Calculated properties

| compound | space group | functional | result |
|---|---|---|---|
| Hf-Fe-Ni compound HfFe4Ni15 | P4/mmm | r²SCAN | K_0 208 GPa |
| Ca5Ga2Sb (calcium gallium antimonide) | I4/mcm | r²SCAN | shear modulus 24.3 GPa; Young's modulus 59.2 GPa; Poisson's ratio σ 0.22; theoretical density 3.27 g/cm3; bulk modulus 34.7 GPa; A^U 0.55 |
| Y-Rh-Pd-Au compound YRhPdAu | Pmmm | r²SCAN | formation energy per atom -0.76 eV/atom |
| Cr2TiS4 | C2/m | r²SCAN | elastic modulus c11 134 GPa; elastic modulus c12 37.9 GPa; elastic modulus c13 53.0 GPa; elastic modulus c22 166 GPa; elastic modulus c23 48.9 GPa; elastic modulus c33 168 GPa |